{"compound": "tetragonal Au3In3N2Sb2", "space_group": "#99", "system": "at 2 GPa", "method": "PBEsol", "change in volume [%]": -2.823}
{"compound": "orthorhombic NaMgVO4", "space_group": "#63", "method": "rev-vdW-DF2", "remark": "doubtful", "mean electron effective mass [m_e]": 5.28}
{"compound": "AuGaO2", "space_group": "P63/mmc", "method": "PET-OMAD-S (machine-learned potential)", "shear modulus (Hill average) [GPa]": 61.16, "Young's modulus (Hill average) [GPa]": 163.5, "elastic constant C11 [GPa]": 244.5, "elastic constant C12 [GPa]": 96.56, "elastic constant C13 [GPa]": 108.6, "elastic constant C33 [GPa]": 436.6}
{"compound": "14H-carborundum", "space_group": "#156", "system": "-1.6% biaxial strain in the (0001) plane", "lab value": "unstrained SiC (cubic, F-43m): smallest direct gap = 6.0 eV (300 K)", "method": "PBE0@PBE", "theoretical smallest direct gap [eV]": 4.582}